First-principles data

r²SCAN+rVV10 predicts that α-Al₂O₃(0001) (initially bare) at a coverage of 2.9 HBr/nm² (in-plane supercell area: 1.37 nm2) has a mean Bader charge of added Br bonded to 1 Al of -0.81 e and an average Br–Al distance for added Br with 1 bonded Al neighbours of 2.258 Å.
r²SCAN+rVV10 gives one Li atom on free-standing monolayer 1T-TiS2 with two S vacancies, one in each face and as close as they can be (remark: not checked against measurements; the empty opening is metastable; assumes that the spin changes freely) an out-of-plane migration barrier through the layer from the landing site of 1.61 eV.
r²SCAN+rVV10 predicts that the reaction AsH2* + H* → AsH* + H2(g) (elimination from an adsorbed fragment; the group's H leaves with the other site's H, and its As atom bonds to that site) at the two atoms of one dimer (Si-AsH2 and Si-H) on otherwise hydrogen-terminated Si(001) 2x1 surface (2.36 nm² simulation cell) (remark: not checked against measurements) has an energy of reaction to the separated products of 0.93 eV, a reaction energy to the adsorbed products, before desorption of 0.88 eV and an energy required to desorb the gaseous product of 0.05 eV.
r²SCAN+rVV10 gives the reaction Si-CH3 + H2 → Si-H + CH4 of one molecule with one Si-CH3 bond in hydrogenated amorphous silicon-carbon alloy (a-SiC:H) with 42 at.% H (model composition Si₄₀C₄₄H₆₀) (at one 1.88 Å bond picked as typical, with the attacked Si bonded to 4 C, and the leaving C to 3 H and 1 Si at angles of 109°, 112° and 113° to the bond, in the product) (remark: the glass is a bond-switching model) a partial charge of the attacked silicon from Bader analysis of 2.70 e and a q_Bader(attacking H of the molecule) of -0.67 e.
HSE06 on r²SCAN+rVV10 geometries predicts that 2H-WS2 (P63/mmc) with Br on 6.25% of the S sites (2.3×10²¹ cm⁻³) (bulk layered crystal, periodic array of neutral dopants, at the undoped r2SCAN+rVV10 lattice, no spin-orbit coupling) (remark: not checked against measurements) has a shift on doping of the fourth-lowest level into which the conduction band edge splits of 0.601 eV and a spectral weight of the fourth-lowest level into which the conduction band edge splits of 7 %.
transition-state theory on rev-vdW-DF2//r²SCAN+rVV10 (no better than guessing on published processes) gives the initial uptake of MoCl5 after the inhibitor tris(dimethylamino)(methyl)silane (100 Pa; a full layer wherever it stays) on clean (110) surface of molybdenum in comparison with amorphous SiO₂ bearing 4.1 OH per square nanometer (10 Pa precursor partial pressure) (remark: this method missed its lab check on sticking probabilities; first steps on ideal surfaces, not a film's selectivity; one patch of a glass that a learned potential made; the slab has a lower form; this approach missed its lab check on selectivity; uptake on Mo(110) may be too high; uptake on SiO2 is rough) a log10 of the Mo(110)/SiO₂ uptake rate ratio at 250 °C of 5.0.
r²SCAN+rVV10 gives one Xe atom in hydrogenated a-SiCN containing 21 atom % H (Si₄₆N₃₂C₂₆H₂₈ supercell) (in the ring of 6 Si, 3 C and 3 N atoms forming one cell's bottleneck, centered 1 Å from the closest atom of the undeformed glass, with a closest contact of 2.07 Å between Xe and H) (remark: the glass is a bond-switching model) a hop length d over the migration barrier of 3.9 Å, a maximum host-atom displacement between the endpoints of the migration step of 2.8 Å, a ΔE‡ for that one hop from the shallower to the deeper site (coarser settings) of 1.72 eV and an Em of that single hop from its lower-energy site (coarser settings) of 2.88 eV.
ωB97M-V//ωB97X-D3(BJ) predicts that the gas-phase dissociation LaI2(OH) → LaI2 + OH (remark: not checked against measurements) has a bond strength (BDE, 0 K) of 5.66 eV.